{"formula": "Sc2PbSnO6", "sg": "R3", "case": "+2% biaxial strain in the (0001) plane", "xc": "DFT (PBEsol)", "remark": "without LO-TO splitting", "highest zone-center phonon [cm-1]": 627}